DFT results

- HfTiW2O8 (space group P1): r²SCAN avg. distance from Ti to its 7 NNs 2.077 Å
- hafnium titanate (space group P21): GGA-PBEsol avg. distance from Ti to its 7 NNs 2.042 Å
- HfTiZr2O8 (space group P1): GGA-PBE avg. distance from Ti to its 7 NNs 2.141 Å